First-principles data

At the rev-vdW-DF2//r2SCAN+rVV10 level, the etch step (*Si)2(*SiI)SiI + HCl(g) → (*Si)2SiICl + *SiHI (HCl breaking the Si-Si dimer bond) on I-terminated Si(100)-(2×1) (one I per dimer atom) (in-plane cell area of 1.18 nm²) (remark: r2SCAN+rVV10 missed its lab check on barriers; includes the strain of a crowded layer) shows an energy barrier from the adsorbed reactants to the transition state of 2.31 eV, a ΔE‡ measured from the separated reactants of 2.10 eV and a reverse barrier height of 1.13 eV.
According to r2SCAN-D4/SMD//B3LYP-D4 with 12 explicit outer waters, [Ru(C10H12N2O8)(H2O)]⁻ + e⁻ ⇌ [Ru(C10H12N2O8)(H2O)]²⁻ (aq) (ligand, in any protonation state: ethylenediaminetetraacetate) (remark: the method's mean absolute error on like measurements is 0.30 V; a structure keeps a stray imaginary mode) has a standard electrode potential vs SHE of -0.27 V.
At the HSE06 level, a defect pair of an Y dopant on an Al site and a C dopant on a N site in aluminum nitride (lowest-energy structure taken separately for each charge) (remark: not checked against measurements) shows a P_min (q = +3, E_F at VBM), lowest principal value of the elastic dipole tensor P_ij (P > 0 for expansion) of 15.8 eV, an intermediate principal component of the defect elastic dipole in charge state +3, Fermi energy at the valence-band maximum, positive for a defect that expands the host of 19.0 eV and a maximum principal elastic dipole, charge +3, E_F − E_VBM = 0 (positive for expansion) of 38.5 eV.
At the r2SCAN ΔSCF on r2SCAN+rVV10 geometries level, a C atom (bonded to 2 H and 2 C; one of 2 alike) of intact adsorbed BuSH on bare monoclinic HfO2(-111) (coverage 0.76 per nm²) (remark: not checked against measurements) shows a core-level C 1s binding-energy shift (relative to C bonded to 2 H and 2 C in gaseous BuSH, the lower in binding energy of 2 such) of -0.73 eV, an initial-state part of the C 1s shift (relative to C bonded to 2 H and 2 C in gaseous BuSH, the lower in binding energy of 2 such) of 0.26 eV and a final-state (screening) part of the C 1s shift (relative to C bonded to 2 H and 2 C in gaseous BuSH, the lower in binding energy of 2 such) of -0.99 eV.
At the r²SCAN level, a Zn atom (neighbours O at 1.93, 2.00 and 2.01 Å; H at 1.64 Å; nearest metal Zn at 2.93 Å; 1.64 Å from the defect) at an O vacancy holding one H (charge +1; as H on metal; the missing O was bonded to 4 Zn; nearest metals Zn at 1.8 Å, Zn at 2.1 Å, Zn at 2.7 Å, Zn at 2.8 Å and Ga at 3.5 Å) in amorphous In-Ga-Zn oxide (In:Ga:Zn = 1:3:6) (remark: not checked against measurements; a learned potential made the glass; without the cell's charged background, about 0.2 eV higher per unit of positive charge; with the core hole its sign may differ) shows a Zn 1s XPS binding energy shift (initial-state approximation) referenced to the mean of all Zn sites in the defect-free film of 0.61 eV and a change in the atom's initial-state Zn 1s binding energy on introducing the defect of 0.78 eV.
At the r2SCAN ΔSCF on r2SCAN+rVV10 geometries level, an F atom (bonded to 3 Ta of the surface; one of 2 alike) of reacted MoF6 (split into F4Mo (on Ta) and 2 × F (on Ta)) on bare Ta(110) (coverage 0.81 per nm²) (remark: its lab check passed, but had no case like this; other products may be lower) shows a F 1s binding energy (referenced to the Fermi level, calibrated to one measured line) of 685.29 eV.
At the optB86b-vdW on r2SCAN geometries level, vacancy-mediated Mo diffusion in niobium trialuminide [I4/mmm] (initial Mo substitution on the Al sublattice with an Al vacancy, most stable pair places Mo on a Nb site, chemical-potential bounds set by the pure elements or zero vacancy formation energy, no other compounds considered) (remark: the same calculation in r2SCAN missed its lab check; an upper bound; diffusion in real samples may be far faster) shows an activation energy for diffusion including vacancy formation in the niobium-rich limit of 2.23 eV and an activation energy for diffusion including vacancy formation in the aluminum-rich limit of 2.79 eV.
According to r²SCAN, an In atom (neighbours O at 2.19, 2.23, 2.23, 2.29 and 2.42 Å; H at 1.78 Å; nearest metal Zn at 2.94 Å; 1.78 Å from the defect) at an O vacancy holding one H (charge -1; as H on metal; the missing O was bonded to 4 In; nearest metals In at 1.7 Å, In at 1.9 Å, In at 2.6 Å, In at 2.6 Å and In at 4.0 Å) in amorphous In-Ga-Zn oxide (In:Ga:Zn = 10:1:1) (remark: such values missed their lab check, which had only other elements; a learned potential made the glass; it may ionize in a larger cell; metals trap two of the electrons, and in HSE06 such forms are almost never as stable as charge +1) has a QCC C_Q for In-115 of -293 MHz and an EFG asymmetry parameter η of 0.26.
According to r²SCAN, a Zn atom (bonded to 3 O; to 4 O without the defect; 2.77 Å from the defect) at an O vacancy (charge +2; the missing O was bonded to 1 Ga and 2 Zn; nearest metals Zn at 2.0 Å, Ga at 2.4 Å, Zn at 2.7 Å, Zn at 2.8 Å and Ga at 3.3 Å) in amorphous In-Ga-Zn oxide (In:Ga:Zn = 2:1:3) (remark: such values missed their lab check; a learned potential made the glass; includes a lasting rearrangement of the glass) has a C_Q(⁶⁷Zn) of 46.8 MHz and an EFG asymmetry parameter η of 0.55.
According to r2SCAN-D4/SMD//B3LYP-D4, aqueous Ta–N bond cleavage by HF and H3O⁺ in the TaO(OH)2-NHTaO(OH)2 cluster model of an oxidized tantalum nitride surface (microsolvated by 3 additional H2O, c(preassociated etchant) = 1 mol/L, entering ligand first adds to the metal center) (remark: this method missed its lab check; includes the metal's uptake of water; the metal may hold too few waters; forms with a further bridge, which can be much lower, were left out) has a ΔG of the reactant complex vs. separated reactants (25 °C) of -127.3 kJ mol⁻¹ and a ΔG of the product complex vs. separated reactants (25 °C) of -243.8 kJ mol⁻¹.
According to LAK on r2SCAN+rVV10 geometries, Hf-doped 2H-WSe2 (P63/mmc) with 4.17% of W sites substituted (6.7×10²⁰ cm⁻³) (non-SOC calculation, bulk layered phase, ordered array of charge-neutral dopants, undoped lattice constants from r2SCAN+rVV10) (remark: not checked against measurements) has a Fermi level position below the VBM in a rigid-band model of the undoped host with the same number of holes of 0.399 eV and a density of states at the Fermi energy for a rigid-band model of the pristine host with equal hole density of 8.6e+21 per eV per cm³.
At the DD-r2SCAN level, a defect pair of H in an interstitial position and a Ti dopant on a Si site in beta-silicon nitride (total magnetic moment 1 μB for q = 0 and 0 μB for q = -1, metastable configuration at q = 0) (remark: a lower electronic state was found; one vibration describes it poorly; such barriers missed their lab check, and real ones can be far lower) shows a classical electron-capture energy barrier from the crossing of the configuration-coordinate curves, initial charge 0 of 0.03 eV.
According to r²SCAN, an O atom (bonded to 3 In and 1 Zn; 2.53 Å from the defect) at an O vacancy holding one H (charge +1; as H on metal; the missing O was bonded to 4 In; nearest metals In at 2.1 Å, In at 2.3 Å, In at 2.3 Å, In at 2.5 Å and In at 3.1 Å) in amorphous In-Ga-Zn oxide (In:Ga:Zn = 3:1:1) (remark: not checked against measurements; a learned potential made the glass; without the cell's charged background, about 0.2 eV higher per unit of positive charge; with the core hole its sign may differ) has an O 1s XPS binding energy shift (initial-state approximation) referenced to the mean of all O sites in the defect-free film of 0.58 eV and a change in the atom's initial-state O 1s binding energy on introducing the defect of 0.30 eV.
According to HSE06, oxygen interstitial (O_i) in amorphous In-Zn oxide with In:Zn = 1:2 (remark: a learned potential made the glass; not checked against measurements; it may sooner change its charge at some sites; a lower hop is often missed) has a standard deviation over sites of the lowest single-hop barrier (charge -2, the spare oxide ion moves on) of 0.35 eV.
At the harmonic transition-state theory on RPBE//rev-vdW-DF2 level, dissociation of adsorbed I2 into 2 I adatoms on the Al-terminated Ni2Al3(10-11) surface (remark: no saddle, as the path falls straight to the products; a reactant or product has no intact minimum) shows a log10 of the reverse rate constant in s⁻¹ at 300 °C, per site at unit coverages of -10.6.
At the HSE06//r2SCAN+rVV10 level, initially clean Cu2O(111) with 9.7 adsorbed HCl molecules per nm² (cell area 1.24 nm²) (remark: a rebuilt layer, which a real surface needn't reach) shows a VBM of the upper half of the slab vs. vacuum of -6.27 eV and a lowest empty level of the top half of the slab, measured from vacuum of -3.75 eV.